Simulation summary

compound; system; functional; remark; harmonic wavenumber (intensity-weighted mean) [cm-1]; anharmonic wavenumber (Morse estimate) [cm-1]; harmonic wavenumber with D in place of H [cm-1]
α-cristobalite SiO2(101) with 4.9 single silanols per nm²; band of the symmetric C-H stretch of CH3 bonded to Al (2 modes per cell) at the reacting site after the step O-SiMe3* + AlMe3 → O-AlMe2* + SiMe4 (earlier: SiMe3(NMe2) binds at O-H and loses NMe2 as HNMe2), 1.6 nm² cell; r2SCAN+rVV10; "such values missed their lab check in r2SCAN+rVV10; the product may have lower forms"; 2979; 2851; 2143